Calculated properties

## Ti6RhCu (Cmmm)
GGA-PBEsol results
average DOS within approximately ±0.4 eV of the Fermi level: 1.106 states/eV per atom
energy relative to the ordered I4/mmm structure: 8.823 meV atom⁻¹

## SrCaMg2Zn2Ge4 (C222), -2% uniaxial strain along [001]
r²SCAN results
lattice parameter along the a axis: 6.214 angstrom
lattice constant b: 11.15 angstrom
c-axis length: 6.038 angstrom
crystallographic density Dx: 4.742 g cm⁻³
average distance from each atom to its closest neighbor: 2.728 angstrom
minimum distance from Ca to its nearest neighbors: 3.275 angstrom

## monoclinic MnNb4 (C2/m, No. 12)
GGA-PBEsol results
average DOS within approximately ±0.2 eV of the Fermi level: 0.838 states/eV per atom

## orthorhombic Sr3PtAl2InGe2 (Amm2, No. 38)
GGA-PBEsol results
enthalpy of formation: -0.6 eV per atom

## orthorhombic ZrGeO4 (Pmmm, No. 47)
r²SCAN results
effective mass of electrons: 0.31 mₑ

## Rh2Ir4In7Sn (Pm)
r²SCAN results
average DOS within approximately ±0.4 eV of the Fermi level: 0.570 states/eV per atom

## trigonal Mo2Pt3 (P3m1, No. 156), at p = 12 GPa
LDA results
average DOS within approximately ±0.2 eV of the Fermi level: 0.842 states/eV per atom

## trigonal Ti3PtS8 (P-3m1, No. 164)
HSE06+D3 results
calculated direct gap Eg,dir: 1.212 eV

## orthorhombic UFeS3 (Cmcm, No. 63), uniaxially strained by +0.8% along [001]
GGA-PBEsol results
magnetization M: 0.4 μB per atom

## orthorhombic Nb5Cd (Cmmm, No. 65)
HSE results
bulk modulus B0: 153 GPa

## tetragonal Sr2AlTaO6 (P4/mmm, No. 123), P4/mmm ordered phase, 33% dissimilar pairs
DD-RSH-CAM results
calculated electronic band gap: 3.6 eV

## trigonal MgHg2S3 (P-3m1, No. 164), at the lattice parameters of MgHg2Se3
r²SCAN results
remark: doubtful: the average over energy may be far from the value at the Fermi level itself, and can even change the other way
average DOS within approximately ±0.2 eV of the Fermi level: 0.348 states/eV per atom